DFT results

[RPBE//r2SCAN+rVV10] α-cristobalite SiO₂(101) with 4.9 OCH₃ per nm², etch step (*O)3Si(OCH3) + HF(g) + HF(g) → (*O)3SiF + CH3OH(g) + HF(g) (HF replacing OCH3, with a second HF as the proton's relay), in-plane cell area of 1.63 nm² (remark: r2SCAN+rVV10 missed its lab check on barriers): Ea (from the adsorbed state) = 1.33 eV, transition-state energy minus the sum of the isolated reactant energies = 0.82 eV, transition-state energy relative to the adsorbed products = 1.80 eV, overall Ea (max. rise from any state to a later one, incl. desorption) = 1.33 eV